Simulation summary

r2SCAN molecular dynamics gives the recoil ejection of O from the surface of initially bare W(110), then modified (added O: 7.1 per nm²) (kick along the outward normal to the O atom, which has 3 O-W bonds to the surface and is outermost, 0.85 nm² cell at 0 K, one trajectory after a recoil of 7.773 eV) an atomic-sphere magnetic moment of the O at t = 5.77 fs of 0.00 μB, an atomic-sphere magnetic moment of the O at t = 12.93 fs of 0.00 μB, an atomic-sphere magnetic moment of the O at t = 23.18 fs of 1.07 μB, an atomic-sphere magnetic moment of the O at t = 34.53 fs of 1.26 μB and an atomic-sphere magnetic moment of the O at t = 51.78 fs of 1.39 μB.

r2SCAN on HSE06 geometries gives a substitutional N impurity at the O site adjacent to a substitutional Ga impurity at the Si site in low quartz (silicon(IV) oxide) (charge +1, spin 1/2, about C1 symmetry, nucleus: N with 1 O at 1.33 Å, 1 Si at 1.82 Å and 1 Ga at 1.95 Å, part of the defect and with the most spin) an e²Qq/h (¹⁴N) of 4.99 MHz and a Voronoi spin population of the atom of 0.665 electrons.

r2SCAN on r2SCAN+rVV10 geometries predicts that the adsorbed product of the step WCl4* → WCl3* + Cl* (earlier: WCl5 dissociates at its bond to Cl) on bare Ru(0001) (coverage 0.99 per nm²) (remark: the product may have lower forms) has an adsorbate-modified work function of 5.24 eV.

r2SCAN+rVV10 predicts that Y-doped monoclinic Hf0.5Zr0.5O2 (P21/c) with Y on 6.25% of cation sites and charge-compensating vacancies on 1.56% of O sites (polar-phase (001) in-plane lattice, ε_∥ = +1%, this phase in its lowest-energy epitaxial orientation, single quasirandom Hf15Zr15Y2O63 supercell) has a unit-cell volume per cation site of 35.23 Å³ and an in-plane film stress, averaged over the two in-plane directions (tensile > 0) of 2.8 GPa.

r²SCAN predicts that Ti migration by the vacancy mechanism in fcc Ir [Fm-3m] (path: the lowest for long-range travel, on Ir's site, paired with a vacancy of Ir) has a diffusion energy barrier of 2.66 eV.

PBEsol ΔSCF on r2SCAN+rVV10 geometries predicts that a C atom (bonded to 3 H and C) of intact adsorbed acetic acid on unpassivated silicon (100) in the p(2×2) tilted-dimer structure (at a coverage of 0.85/nm²) (remark: not checked against measurements) has a C 1s XPS chemical shift referenced to the C atom bonded to C and 3 H in the free AcOH molecule of -2.13 eV.

r²SCAN gives an O atom (bonded to 1 In, 1 Ga and 1 Zn; 2.82 Å from the defect) at an O vacancy holding one H (charge +1; as H on metal; the missing O was bonded to 2 In, 1 Ga and 1 Zn; nearest metals Ga at 2.0 Å, In at 2.0 Å, In at 2.5 Å, Zn at 2.8 Å and Zn at 3.5 Å) in underdense amorphous InGaZnO4 of density 4.75 g/cm³ (remark: such values missed their lab check; a learned potential made the glass) a ¹⁷O C_Q of 5.49 MHz and an asymmetry parameter η of the electric field gradient tensor of 0.12.

r2SCAN+rVV10 gives the band of the O-H stretch of hydrogen-bonded OH bonded to two Hf (2 modes per cell) at the reacting site before the step O-H* + WF6 → O-WF5* + HF on hydroxylated m-HfO2(-111) surface (OH coverage: 2.3 nm⁻² terminal, 2.3 nm⁻² bridging) (A_cell = 1.3 nm²) (remark: such values missed their lab check in r2SCAN+rVV10; rough for a hydrogen-bonded group) an anharmonicity-corrected wavenumber (Morse model) of 2811 cm-1.

r2SCAN on r2SCAN+rVV10 geometries gives one CO2 molecule in borophosphosilicate glass with three B and two P to 14 Si (modelled as Si28B6P4O75) (at one cell's bottleneck, in a ring of 5 Si, 1 B, 1 P and 7 O atoms, centred 2.19 Å from the nearest atom of the undisturbed glass, closest contact O to B 2.41 Å) (remark: not checked against measurements; the glass is a bond-switching model) a bottleneck energy of the easiest permeation path through the glass, relative to the permeant in vacuum of 0.79 eV and an E_TS − E_min for diffusion (TS: highest point of the easiest path through the glass, min: lowest-energy site) of 0.97 eV.

optB88-vdW//rev-vdW-DF2 predicts that the surface reaction H2* + Br* → HBr* + H* on the Al/Sc-terminated Al3Sc(111) surface (remark: the same calculation in rev-vdW-DF2 missed its lab check) has an E_TS − E_IS, with the reactants adsorbed separately as the initial state of 1.42 eV.

r2SCAN+rVV10 gives a substrate-free ZrO2 film 3 cation layers thick, cut parallel to the (210) plane of the antipolar Pbca crystal (10.1 x 5.3 x 5.1 Å reference cell for hkl, uncovered surfaces) (remark: not checked against measurements; it may have no barrier to the lower form; only metastable) an interlayer spacing between cation layers 1 and 2 (numbered from the surface with the higher vacuum level) of 2.198 angstrom and an interlayer spacing between cation layers 2 and 3 (numbered from the surface with the higher vacuum level) of 1.316 angstrom.

rev-vdW-DF2 gives Sb in place of one Mo atom 4.0 Å below the stepped Mo(321) surface a height of Sb relative to the top atomic plane of the clean surface of -4.00 angstrom, an off-centre displacement of the antimony atom of 0.02 angstrom, a Sb–Mo nearest-neighbour distance of 2.78 angstrom, a Bader effective charge of Sb of -0.33 e and a maximal displacement magnitude among host atoms of 0.09 angstrom.

r2SCAN on r2SCAN+rVV10 geometries gives the reaction Si-O + H2 → Si-H + H-O of one molecule with one Si-O bond in porous organosilicate glass (SiCOH) with two methyl groups to three Si (modelled as Si27C18O45H54) (lowest found in a search over such bonds) (remark: barely checked against measurements; the glass is a bond-switching model; probably about 0.2 eV too low, to judge by coupled cluster on molecules) a TS energy (relative to the isolated molecule and bare glass) of 2.57 eV.

ωB97M-V//ωB97X-D3(BJ) predicts that the appearance of H⁺ from gaseous IrH3 under electron impact (co-products: IrH2 + 2 e⁻) (remark: not checked against measurements) has an E_th (thermochemical, 0 K) of 16.56 eV.

r2SCAN+rVV10 predicts that the reaction P=O + HF → P(F)-OH of one molecule with one P=O bond in phosphosilicate glass with one P to eight Si (modelled as Si32P4O74) (at one 1.45 Å bond picked for a low transition state, with the attacked P bonded to 4 O, and the double bond's O to 1 P, at the transition state) (remark: the glass is a bond-switching model; other bonds change too; the highest of 2 saddles) has a distance from the attacked P to the double bond's O of 1.57 Å, a r(P_attacked–F_molecule) of 1.96 angstrom, a distance between the F of the molecule and the transferred H of 2.05 angstrom and a distance from the double bond's O to the transferred H of 0.97 Å.

ωB97M-V/SMD//B3LYP-D4 predicts that the second intermediate in the aqueous cleavage of the Si-Si bond of Si(SiH3)(PH2)(OH)-SiH3 (a cluster model of silicon with phosphorus) by OH⁻ (3 further explicit waters, etchant at 1 mol/L, associative path; at this point: with the bond broken and a new group on the center) has a net atomic charge of the silicon centre from intrinsic atomic orbitals of 1.19 e and a net atomic charge of the leaving Si from IAO population analysis of -0.24 e.

ωB97X-D3(BJ) predicts that gaseous GeMe2(iPr)⁺ (singlet, cation of: isopropyldimethylgermanium) has a shortest centre–ligand Ge–C bond distance of 1.911 angstrom, a longest Ge–C distance from the central atom to a ligand of 1.928 angstrom, a C-Ge-C bond angle (min.) of 119 ° and a maximum bond angle θ(C-Ge-C) of 121 °.

r2SCAN+rVV10 gives the reaction Sc (adatom) + In (top layer) → Sc (top layer) + In (adatom) (incorporation of an adatom) on clean (10-10)-oriented InN surface (lateral cell area of 1.61 nm²) an avg. Sc-substrate bond distance (adatom) of 1.98 angstrom and a ⟨r⟩ of the Sc–host bonds with Sc embedded in the topmost layer of 2.03 angstrom.

r2SCAN+rVV10 on rescaled rev-vdW-DF2 geometries predicts that substitutional Ag at the Si site 2.1 Å below the Ru/Si-terminated CsCl-type RuSi(110) surface (remark: the same calculation in rev-vdW-DF2 missed its lab check on pure metals) has a ΔE_sub (Ag from Ag(s), Si to Si(s)) of 3.33 eV and a segregation energy relative to the equivalent site 4.2 Å below the surface (negative if this site is favored) of 0.24 eV.

optB88-vdW//rev-vdW-DF2 gives Al(CH3) + H → Al + CH4 (all species adsorbed on Co(0001)) (remark: the same calculation in rev-vdW-DF2 missed its lab check) an E_TS − E_IS, with the reactants adsorbed separately as the initial state of 1.97 eV.

ωB97M-V//PBE0-D3(BJ) predicts that the gas-phase reaction SnMe3(Me-amd) → SnMe3 + Me-amd (Me-amd: N,N'-dimethylacetamidinato) (remark: not checked against measurements) has a bond-breaking enthalpy at 298 K of 305.2 kJ mol⁻¹, a reaction Gibbs energy, Δ_rG, at T = 298 K and p = 1 bar of 249 kJ mol⁻¹, a reaction Gibbs energy, Δ_rG, at T = 500 K and p = 1 bar of 209 kJ mol⁻¹ and a reaction Gibbs energy, Δ_rG, at T = 700 K and p = 1 bar of 170 kJ mol⁻¹.

RPBE on rescaled rev-vdW-DF2 geometries gives the Si-terminated ZrSi2(021) slab with Ru substituted at one Si site 5.6 Å below the surface (axes c < a < b, Ru relaxes off the site) (remark: the same calculation in rev-vdW-DF2 missed its lab check on pure metals) a ΔE_sub (Ru from Ru(s), Si to Si(s)) of 1.51 eV.

optB88-vdW//r2SCAN+rVV10 predicts that the reaction Ru(EtCp)2 → C14H17Ru* + H* (by C-H scission; Ru(EtCp)2 = bis(ethylcyclopentadienyl)ruthenium) at a full inhibitor layer of pivalic acid (bound by tBuCOOH → C5H9O2* + ½ H2; 3.4 per nm²) on bare Cu(111) (1.48 nm² cell) (remark: not checked against measurements; the inhibitors move aside, over an unknown barrier) has a ΔE, separated reactants → adsorbed products of 1.56 eV.

rev-vdW-DF2 gives adsorbed CH2CCHCCH on Al-terminated θ-CuAl2(001) (remark: this method missed its lab check on binding energies) a harmonic-oscillator adsorption free energy at 10 Pa, 200 °C of -1.87 eV, a harmonic-oscillator adsorption free energy at 10 Pa, 300 °C of -1.55 eV and a harmonic-oscillator adsorption free energy at 10 Pa, 400 °C of -1.22 eV.

r2SCAN on HSE06 geometries gives interstitial O in bixbyite In2O3 [Ia-3] (charge +1, spin 1/2, about C1 symmetry, nucleus: O with 1 O at 1.32 Å and 2 In at 2.18 to 2.32 Å, part of the defect and with the most spin) a ¹⁷O quadrupole coupling constant of 14.0 MHz and a Voronoi spin population of the atom of 0.512 electrons.

B2GP-PLYP-D3(BJ)//ωB97X-D3(BJ) predicts that gaseous Zr(NEtMe)2 (name: bis(ethylmethylamido)zirconium) (remark: a ground state's spin is unsure) has an E_el(S = 1) − E_el(S = 0) of 0.04 eV.

rev-vdW-DF2//r2SCAN+rVV10 gives the reaction O-H* + (O)2MoCl3* → (O)3MoCl2* + HCl (later ligand exchange; following O-H* + MoCl5 → O-MoCl4* + HCl and then O-H* + O-MoCl4* → (O)2MoCl3* + HCl; the grafted Mo is bonded to two O and one OH of the surface) on hydroxylated α-Al2O3(0001) surface (15.3 bridging OH nm⁻²) (lateral cell area of 1.37 nm²) (remark: r2SCAN+rVV10 missed its lab check on barriers; a higher saddle may lie on the way) an activation barrier relative to an intermediate of 0.77 eV, an E_b,rev from an intermediate state of 0.50 eV and an overall energy barrier including desorption (largest rise from any state to a later one) of 0.92 eV.

PBE0-D3(BJ)//ωB97X-D3(BJ) predicts that the gas-phase abstraction Ni(tmeda)Cl2 + OH → Ni(CH3N(CH3)CH2CHN(CH3)CH3)Cl2 + H2O (tmeda: tetramethylethylenediamine) (remark: the same calculation in ωB97M-V missed its lab check on activation energies; spin-contaminated) has a doublet TS enthalpy relative to isolated reactants (T = 298 K) of 15.3 kJ mol⁻¹.